Task: estimate the DD-PBE0 on HSE06 geometries result for the vacancy–sulfur complex (V_{C}–S_{C}) in 4H-silicon carbide (4H polytype, charge +1, spin 1/2, on the hexagonal site of C and the quasi-cubic site of C, about Cs symmetry, nucleus: Si with 4 C at 1.88 to 1.91 Å, 3.1 Å from the atom with the most spin, mean of 2 alike) (remark: the isotropic part lacks core polarization).
Answer: ²⁹Si isotropic hyperfine coupling constant -9.57 MHz and ²⁹Si anisotropic HFCC A_aniso (A∥ = A_iso + 2A_aniso) -0.90 MHz

Task: estimate the DD-PBE0 on HSE06 geometries result for In on Si's site next to Se on Si's site in diamond cubic Si (Fd-3m) (charge 0, spin 1/2, about C3v symmetry, nucleus: Si with 4 Si at 2.35 to 2.36 Å, 5.82 Å from the atom with the most spin, mean of 3 alike) (remark: probably depends on the cell's size; the isotropic part lacks core polarization).
Answer: ²⁹Si isotropic hyperfine coupling constant -17.2 MHz and ²⁹Si anisotropic HFCC A_aniso (A∥ = A_iso + 2A_aniso) -0.29 MHz